Computed values

| Compound | System | Method | Remark | Total energy minus that of 0.625 rutile TiO$_{2}$ and 0.375 rutile GeO$_{2}$ combined [meV per formula unit] |
|---|---|---|---|---|
| rutile TiO$_{2}$ supercell (8 formula units) with 3 Ge substituting for Ti | quasi-random site occupation (one cell), zero-stress geometry | r2SCAN+rVV10 | not checked against measurements | 63.7 |